Relaxed structures from a DFT study of Ga on Al's site at the Sb core of the 30° Shockley partial in AlSb (F-43m)

They can include metastable forms and reference structures, such as a clean host or a free molecule. Learned potentials proposed many of the starting structures, and made any amorphous part.

The defect in the dipole's cell (Al287GaSb288, charge -2), relaxed in r2SCAN:
576
Lattice="23.3494 -21.4254 1.0394 22.1577 21.4254 -0.9375 0 0 17.4789" pbc="T T T"
Sb 13.627 10.267 -0.392
Al 16.165 11.142 -0.259
Al 31.301 11.173 -0.341
Sb 18.735 6.683 -0.207
Sb 26.318 6.673 -0.18
Al 21.262 7.564 -0.175
Al 28.831 7.569 -0.241
Sb 21.237 10.239 -0.19
Sb 28.799 10.241 -0.248
Al 23.762 11.129 -0.188
Sb 16.188 13.821 -0.232
Sb 23.766 13.803 -0.151
Al 18.727 14.703 -0.156
Al 26.287 14.702 -0.193
Sb 23.876 3.106 -0.09
Al 18.795 4.006 -0.135
Al 26.389 4 -0.118
Sb 18.792 17.377 -0.064
Sb 26.321 17.373 -0.113
Al 16.466 0.449 0.031
Al 24.001 0.433 0.041
Al 21.333 18.282 -0.04
Sb 13.983 -0.456 0.094
Al 14.092 -3.123 0.265
Al 29.269 -3.121 0.255
Sb 31.913 -7.57 0.428
Sb 11.613 -4.058 0.404
Sb 34.462 -3.912 0.417
Al 11.647 -6.712 0.451
Al 34.444 -6.618 0.528
Sb 9.135 -7.598 0.625
Al 6.677 -3.135 0.743
Al 37.023 -3.066 0.911
Sb 6.797 -0.461 0.988
Al 4.339 0.483 0.98
Sb 44.885 -0.463 1.175
Al 42.393 0.446 1.238
Sb 4.656 3.143 1.331
Sb 37.189 -0.405 1.367
Al 7.241 4 1.47
Sb 7.26 6.685 1.537
Al 37.581 4.082 1.615
Sb 37.624 6.745 1.65
Al 9.81 7.546 1.718
Sb 35.074 3.26 1.806
Al 32.591 7.634 1.797
Sb 32.57 10.294 1.818
Al 12.35 11.174 1.769
Sb 12.463 3.102 1.868
Sb 14.925 6.693 1.881
Sb 30.099 6.685 1.934
Sb 17.439 10.253 1.939
Al 27.539 11.129 1.946
Al 14.98 4.014 1.973
Al 30.162 4.009 2.002
Sb 22.532 6.671 2.018
Al 17.456 7.574 1.966
Al 25.052 7.561 2.006
Sb 25.021 10.234 1.993
Al 19.971 11.136 1.993
Sb 19.987 13.813 2.03
Sb 27.53 13.798 1.979
Al 22.517 14.706 2.044
Sb 10.282 -0.481 2.111
Sb 32.739 -0.455 2.117
Sb 20.078 3.113 2.071
Sb 27.657 3.108 2.069
Al 22.599 3.997 2.083
Sb 22.573 17.382 2.136
Al 25.104 18.293 2.098
Sb 25.304 -0.463 2.22
Al 20.211 0.442 2.23
Al 27.813 0.434 2.181
Sb 17.697 -0.444 2.259
Al 12.722 0.456 2.261
Sb 20.406 -18.299 2.398
Al 22.932 -17.4 2.365
Sb 23.001 -14.722 2.448
Al 22.993 -6.693 2.45
Sb 22.929 -4.019 2.372
Al 17.85 -3.116 2.384
Al 25.45 -3.135 2.382
Al 17.978 -13.803 2.503
Al 25.535 -13.837 2.464
Sb 25.554 -11.157 2.491
Sb 17.98 -11.132 2.524
Al 28.09 -10.279 2.543
Al 20.498 -10.25 2.483
Sb 20.472 -7.576 2.458
Sb 28.077 -7.597 2.507
Al 15.406 -6.681 2.526
Sb 15.346 -4.011 2.46
Sb 30.564 -4.017 2.482
Al 33.089 -3.079 2.532
Al 12.925 -10.234 2.645
Sb 12.892 -7.561 2.649
Al 30.607 -6.696 2.587
Al 10.344 -3.113 2.565
Al 35.051 0.721 2.615
Sb 33.174 -11.179 2.705
Sb 35.718 -7.553 2.746
Al 7.884 -6.728 2.834
Sb 7.883 -4.071 2.899
Al 38.267 -6.699 2.982
Sb 38.323 -4.019 3.071
Al 40.888 -3.143 3.169
Sb 3.131 -0.447 3.194
Al 8.076 0.442 3.23
Al 0.625 0.448 3.286
Sb 41.143 -0.473 3.401
Al 38.649 0.4 3.504
Sb 8.478 3.086 3.679
Sb 38.805 3.101 3.748
Al 36.366 7.632 3.846
Sb 11.076 6.612 3.941
Al 11.066 3.9 3.978
Al 33.871 4.185 4
Sb 33.832 6.824 3.987
Al 13.609 7.55 4.04
Sb 13.615 10.248 3.98
Al 31.315 11.152 4.027
Al 28.837 7.574 4.124
Sb 28.803 10.245 4.12
Al 16.154 11.137 4.113
Sb 16.176 13.822 4.142
Sb 16.267 3.112 4.192
Sb 31.429 3.109 4.173
Al 18.795 3.999 4.242
Al 26.389 3.998 4.247
Sb 18.731 6.676 4.165
Sb 26.324 6.672 4.187
Al 21.259 7.56 4.197
Sb 21.236 10.237 4.179
Al 23.761 11.128 4.182
Sb 23.768 13.803 4.219
Al 18.717 14.701 4.218
Al 26.291 14.701 4.182
Al 31.521 0.412 4.326
Sb 23.878 3.105 4.275
Sb 18.775 17.378 4.317
Sb 26.33 17.376 4.266
Al 21.316 18.282 4.334
Sb 21.525 -0.456 4.403
Sb 29.023 -0.464 4.409
Al 16.398 0.442 4.434
Al 24.031 0.432 4.391
Sb 24.182 -18.295 4.544
Al 21.651 -3.128 4.543
Sb 13.874 -0.458 4.537
Al 19.152 -17.402 4.598
Al 26.728 -17.4 4.559
Al 21.742 -13.829 4.639
Sb 24.264 -7.589 4.643
Al 19.203 -6.688 4.64
Sb 19.139 -4.016 4.563
Sb 26.734 -4.033 4.589
Al 14.075 -3.126 4.647
Al 29.257 -3.127 4.632
Sb 19.221 -14.721 4.671
Sb 26.795 -14.719 4.656
Al 29.337 -13.834 4.744
Sb 21.757 -11.151 4.665
Al 24.284 -10.266 4.671
Al 16.719 -10.245 4.716
Sb 16.69 -7.577 4.693
Al 26.793 -6.709 4.677
Sb 14.207 -11.134 4.795
Sb 29.366 -11.148 4.751
Sb 31.917 -7.56 4.799
Al 11.619 -6.648 4.84
Sb 11.554 -3.953 4.821
Sb 34.48 -3.908 4.782
Al 31.906 -10.257 4.863
Al 34.451 -6.614 4.895
Sb 9.136 -7.61 5
Al 6.699 -3.16 5.141
Al 35.107 0.722 5.229
Al 37.062 -3.098 5.258
Sb 6.882 -0.487 5.4
Al 4.392 0.453 5.411
Sb 44.835 -0.46 5.55
Al 42.334 0.447 5.632
Sb 37.418 -0.471 5.713
Sb 4.632 3.127 5.711
Al 7.191 4.011 5.832
Al 37.607 4.086 5.947
Sb 7.247 6.692 5.906
Sb 37.631 6.748 6.006
Sb 35.117 3.238 6.129
Al 9.8 7.542 6.089
Al 12.345 11.171 6.139
Sb 12.397 3.04 6.242
Al 32.585 7.633 6.2
Sb 32.571 10.288 6.202
Al 14.941 3.97 6.341
Al 30.151 4.009 6.338
Sb 14.9 6.658 6.252
Sb 30.093 6.684 6.303
Al 17.438 7.553 6.334
Sb 17.427 10.234 6.306
Al 27.536 11.115 6.318
Sb 20.09 3.112 6.439
Sb 27.649 3.106 6.438
Sb 22.535 6.67 6.386
Al 25.054 7.556 6.372
Sb 25.017 10.228 6.363
Al 19.962 11.122 6.361
Sb 19.981 13.799 6.396
Sb 27.52 13.782 6.356
Al 22.51 14.696 6.413
Sb 32.957 -0.392 6.472
Al 22.608 3.996 6.452
Sb 22.562 17.371 6.5
Al 25.089 18.282 6.474
Sb 17.761 -0.458 6.581
Sb 25.276 -0.47 6.602
Al 20.258 0.441 6.571
Al 27.772 0.432 6.578
Al 22.923 -17.398 6.74
Sb 22.926 -4.024 6.742
Al 17.871 -3.129 6.741
Sb 20.392 -18.297 6.771
Sb 22.996 -14.719 6.82
Al 25.529 -13.83 6.841
Sb 20.471 -7.579 6.828
Al 22.992 -6.697 6.821
Sb 15.371 -4.036 6.808
Sb 30.589 -3.992 6.848
Al 25.446 -3.141 6.754
Al 12.641 0.406 6.785
Al 17.985 -13.802 6.867
Sb 17.982 -11.132 6.892
Sb 25.554 -11.149 6.864
Al 20.5 -10.251 6.853
Al 28.089 -10.265 6.927
Sb 28.085 -7.582 6.882
Al 15.423 -6.705 6.883
Al 33.12 -3.042 6.891
Al 12.936 -10.276 6.987
Sb 12.919 -7.617 6.964
Al 30.619 -6.677 6.958
Sb 33.17 -11.183 7.074
Sb 35.711 -7.555 7.118
Al 7.877 -6.762 7.213
Al 10.373 -3.256 7.153
Sb 7.868 -4.108 7.306
Al 38.257 -6.697 7.363
Sb 38.301 -4.015 7.466
Al 40.861 -3.132 7.548
Sb 3.087 -0.459 7.558
Al 0.603 0.453 7.634
Al 7.992 0.467 7.651
Sb 41.044 -0.454 7.807
Sb 10.369 -0.664 7.851
Al 38.543 0.48 7.955
Sb 8.46 3.101 8.03
Sb 38.785 3.155 8.131
Al 36.369 7.611 8.212
Al 33.868 4.058 8.345
Sb 11.068 6.613 8.311
Sb 33.856 6.728 8.348
Sb 13.611 10.243 8.348
Al 11.057 3.907 8.359
Al 13.604 7.545 8.411
Al 31.301 11.139 8.399
Sb 31.392 3.133 8.532
Sb 18.733 6.679 8.532
Al 28.83 7.556 8.497
Sb 21.232 10.235 8.549
Sb 28.795 10.225 8.492
Al 16.152 11.126 8.48
Sb 16.178 13.808 8.506
Al 31.602 0.47 8.615
Sb 16.279 3.106 8.551
Sb 23.88 3.102 8.648
Al 18.8 4.004 8.603
Al 26.391 3.996 8.62
Sb 26.316 6.667 8.559
Al 21.261 7.56 8.564
Al 23.757 11.123 8.552
Sb 23.757 13.796 8.591
Al 18.717 14.694 8.582
Al 26.278 14.69 8.556
Sb 26.302 17.36 8.64
Sb 29.095 -0.455 8.746
Sb 18.776 17.37 8.673
Al 21.313 18.277 8.699
Sb 14.105 -0.497 8.85
Sb 21.511 -0.459 8.781
Al 16.561 0.445 8.774
Al 24.014 0.429 8.772
Sb 24.173 -18.295 8.916
Al 26.718 -17.403 8.945
Sb 19.14 -4.021 8.935
Al 21.65 -3.13 8.913
Al 19.15 -17.393 8.977
Sb 19.217 -14.713 9.044
Sb 26.79 -14.723 9.027
Al 21.741 -13.826 9.014
Sb 21.758 -11.148 9.038
Al 24.285 -10.264 9.047
Sb 24.267 -7.586 9.016
Al 19.2 -6.694 9.01
Sb 26.741 -4.027 8.96
Al 14.135 -3.177 9.012
Al 29.267 -3.122 8.996
Al 29.335 -13.851 9.131
Sb 29.364 -11.162 9.128
Al 16.714 -10.258 9.086
Sb 16.688 -7.588 9.065
Al 26.797 -6.706 9.053
Sb 14.199 -11.149 9.165
Al 31.902 -10.265 9.236
Sb 31.911 -7.566 9.171
Al 11.689 -6.863 9.207
Sb 11.703 -4.238 9.203
Sb 34.462 -3.91 9.157
Al 34.443 -6.616 9.269
Sb 9.142 -7.638 9.37
Al 6.655 -3.152 9.516
Al 37.023 -3.064 9.649
Sb 6.709 -0.473 9.755
Al 4.255 0.455 9.806
Sb 44.847 -0.467 9.901
Al 42.366 0.45 9.967
Sb 37.19 -0.403 10.102
Sb 4.617 3.117 10.091
Al 7.199 3.959 10.236
Sb 7.249 6.651 10.289
Al 37.58 4.085 10.354
Sb 37.62 6.748 10.391
Sb 35.072 3.26 10.547
Al 9.795 7.527 10.469
Al 32.589 7.62 10.539
Al 12.342 11.164 10.509
Sb 12.441 3.055 10.592
Sb 14.912 6.671 10.617
Sb 32.572 10.276 10.562
Al 14.966 3.989 10.703
Al 30.16 4.002 10.742
Sb 30.097 6.677 10.675
Al 17.446 7.561 10.703
Al 25.053 7.557 10.744
Sb 17.428 10.24 10.678
Sb 25.017 10.227 10.732
Al 19.961 11.125 10.732
Al 27.536 11.117 10.685
Sb 27.526 13.782 10.721
Sb 10.414 -0.686 10.831
Sb 20.088 3.112 10.807
Sb 27.656 3.104 10.81
Al 22.605 3.997 10.82
Sb 22.534 6.67 10.756
Sb 19.972 13.801 10.769
Al 22.5 14.693 10.786
Al 25.065 18.273 10.847
Sb 32.738 -0.454 10.859
Al 27.811 0.432 10.922
Sb 22.542 17.365 10.873
Sb 17.778 -0.458 10.989
Sb 25.302 -0.464 10.961
Al 12.817 0.417 10.985
Al 20.267 0.443 10.963
Sb 20.398 -18.296 11.141
Al 22.925 -17.397 11.118
Sb 22.928 -4.019 11.113
Al 17.886 -3.131 11.12
Al 25.449 -3.135 11.123
Sb 22.997 -14.719 11.193
Al 17.976 -13.804 11.244
Al 25.533 -13.84 11.22
Sb 25.552 -11.159 11.238
Al 20.496 -10.25 11.224
Sb 20.47 -7.577 11.2
Al 22.991 -6.694 11.191
Sb 15.393 -4.045 11.2
Sb 30.562 -4.017 11.224
Sb 17.977 -11.133 11.267
Al 28.091 -10.29 11.309
Sb 28.076 -7.605 11.258
Al 15.431 -6.714 11.262
Al 30.605 -6.697 11.331
Al 10.412 -3.314 11.346
Al 33.087 -3.079 11.274
Sb 33.167 -11.194 11.445
Al 12.948 -10.311 11.384
Sb 12.944 -7.663 11.394
Al 35.052 0.72 11.356
Sb 35.713 -7.561 11.485
Al 7.883 -6.756 11.571
Sb 7.888 -4.108 11.644
Al 38.261 -6.704 11.721
Sb 38.318 -4.023 11.81
Al 40.88 -3.145 11.909
Al 8.112 0.325 11.939
Sb 3.007 -0.475 11.956
Al 0.544 0.453 12.026
Sb 41.136 -0.474 12.141
Al 38.644 0.401 12.245
Sb 8.526 2.986 12.386
Sb 38.8 3.104 12.49
Al 36.369 7.622 12.599
Al 11.088 3.873 12.732
Al 33.87 4.183 12.743
Sb 11.08 6.59 12.676
Sb 33.831 6.822 12.733
Sb 13.612 10.242 12.717
Al 13.607 7.543 12.779
Al 31.311 11.145 12.768
Sb 16.276 3.113 12.921
Sb 31.428 3.108 12.915
Sb 18.734 6.677 12.901
Sb 26.323 6.67 12.927
Al 21.261 7.559 12.934
Al 28.836 7.569 12.864
Sb 21.233 10.233 12.917
Sb 28.801 10.238 12.86
Al 16.15 11.133 12.852
Al 23.757 11.122 12.921
Sb 16.171 13.818 12.881
Al 26.28 14.693 12.92
Sb 23.878 3.105 13.016
Al 18.799 4.002 12.973
Al 26.388 3.997 12.988
Sb 23.76 13.793 12.956
Al 18.712 14.698 12.958
Sb 26.32 17.355 12.991
Al 16.483 0.445 13.14
Al 24.035 0.434 13.139
Al 31.519 0.411 13.069
Sb 18.766 17.374 13.057
Al 21.305 18.278 13.077
Sb 14.004 -0.471 13.22
Sb 21.531 -0.454 13.16
Sb 29.019 -0.464 13.152
Sb 24.173 -18.299 13.294
Al 19.146 -17.399 13.342
Al 26.732 -17.42 13.338
Sb 19.147 -4.016 13.316
Sb 26.73 -4.031 13.332
Al 21.656 -3.126 13.288
Sb 19.215 -14.719 13.414
Sb 26.796 -14.737 13.407
Al 21.737 -13.827 13.384
Sb 21.752 -11.148 13.409
Al 24.279 -10.264 13.415
Sb 16.694 -7.58 13.449
Sb 24.259 -7.587 13.386
Al 19.206 -6.688 13.387
Al 26.789 -6.707 13.421
Al 14.108 -3.145 13.365
Al 29.254 -3.127 13.373
Al 29.355 -13.902 13.529
Sb 29.373 -11.198 13.507
Al 16.719 -10.248 13.463
Sb 31.915 -7.571 13.539
Sb 34.478 -3.912 13.522
Sb 14.211 -11.148 13.563
Al 31.901 -10.271 13.607
Al 11.659 -6.759 13.563
Al 34.447 -6.62 13.635
Sb 11.642 -4.107 13.553
Sb 9.139 -7.621 13.741
Al 6.658 -3.096 13.827
Al 37.061 -3.1 13.999
Al 35.11 0.72 13.972
Al 4.412 0.379 14.085
Sb 6.888 -0.487 14.15
Sb 44.807 -0.465 14.307
Al 42.316 0.446 14.382
Sb 37.421 -0.473 14.456
Sb 4.659 3.06 14.455
Al 7.272 3.799 14.628
Al 37.606 4.086 14.695
Sb 7.284 6.543 14.672
Sb 37.63 6.748 14.762
Al 9.801 7.515 14.828
Sb 35.116 3.237 14.872
Al 32.583 7.64 14.944
Sb 32.569 10.296 14.948
Al 12.342 11.164 14.876
Sb 10.21 -0.574 15.018
Sb 12.443 3.041 14.979
Sb 14.917 6.674 14.986
Sb 30.093 6.687 15.045
Sb 17.434 10.243 15.044
Al 14.954 3.988 15.073
Al 30.15 4.012 15.08
Sb 22.535 6.672 15.126
Al 17.449 7.564 15.071
Al 25.055 7.56 15.112
Sb 25.021 10.232 15.101
Al 19.967 11.127 15.1
Al 27.538 11.126 15.055
Sb 19.984 13.802 15.135
Sb 27.531 13.792 15.088
Al 22.512 14.698 15.15
Sb 32.957 -0.394 15.212
Sb 20.086 3.115 15.179
Sb 27.648 3.108 15.18
Al 22.605 3.998 15.191
Sb 22.567 17.371 15.236
Al 25.095 18.283 15.199
Sb 17.748 -0.448 15.345
Al 20.248 0.444 15.325
Al 27.769 0.434 15.322
Sb 25.272 -0.466 15.352
Al 12.643 0.362 15.37
Sb 20.387 -18.299 15.513
Al 22.917 -17.399 15.485
Sb 22.923 -4.02 15.49
Al 17.867 -3.12 15.488
Al 25.443 -3.136 15.497
Sb 22.994 -14.72 15.561
Al 17.982 -13.799 15.613
Al 25.528 -13.832 15.582
Sb 25.554 -11.151 15.602
Sb 17.979 -11.129 15.642
Al 20.497 -10.248 15.598
Sb 20.468 -7.575 15.577
Sb 28.086 -7.588 15.618
Al 15.418 -6.689 15.631
Al 22.988 -6.693 15.564
Sb 15.366 -4.018 15.563
Sb 30.588 -3.995 15.587
Al 33.119 -3.044 15.63
Al 28.092 -10.273 15.662
Sb 12.918 -7.609 15.746
Al 30.618 -6.68 15.696
Al 10.365 -3.12 15.709
Sb 33.168 -11.204 15.81
Al 12.936 -10.268 15.753
Sb 35.709 -7.561 15.857
Al 7.88 -6.712 15.941
Sb 7.875 -4.062 15.987
Al 38.256 -6.699 16.103
Sb 38.302 -4.016 16.208
Al 40.863 -3.135 16.292
Sb 3.098 -0.461 16.268
Al 0.619 0.449 16.37
Sb 41.048 -0.457 16.564
Al 38.547 0.475 16.703
Sb 8.621 3.005 16.891
Sb 38.786 3.15 16.874
Sb 11.11 6.655 17.047
Al 36.365 7.625 16.965
Al 11.127 3.962 17.102
Al 33.868 4.063 17.085
Sb 33.856 6.733 17.089
Al 13.634 7.576 17.146
Ga 9.032 0.317 17.2
Sb 16.273 3.119 17.292
Sb 31.393 3.135 17.272
Al 31.604 0.472 17.354
Sb 21.492 -0.453 17.538
Sb 29.097 -0.454 17.485
Sb 24.187 -18.298 17.649
Al 19.149 -17.395 17.718
Al 26.739 -17.412 17.658
Sb 19.127 -4.01 17.687
Sb 26.742 -4.024 17.697
Al 21.64 -3.125 17.66
Sb 19.217 -14.716 17.785
Sb 26.799 -14.73 17.758
Al 29.353 -13.875 17.84
Al 21.74 -13.826 17.753
Sb 21.759 -11.148 17.777
Al 24.285 -10.262 17.782
Al 16.709 -10.243 17.833
Sb 16.677 -7.572 17.817
Sb 24.268 -7.584 17.753
Al 19.192 -6.684 17.757
Al 26.797 -6.701 17.785
Sb 29.371 -11.179 17.852
Sb 14.193 -11.131 17.931
Al 31.905 -10.269 17.968
